DFT results

1. amorphous InGaZnO4 of low density (5.24 g/cm³), O atom (bonded to 2 In and 2 Zn; 3.76 Å from the defect) at interstitial H (charge +1; as a hydroxyl; nearest metals Zn at 2.5 Å, Zn at 2.6 Å, Zn at 2.6 Å, In at 2.7 Å and In at 3.2 Å): r2SCAN meta-GGA (remark: such values missed their lab check; a learned potential made the glass; includes a lasting rearrangement of the glass) ¹⁷O quadrupolar coupling constant C_Q 2.61 MHz, EFG tensor asymmetry 0.25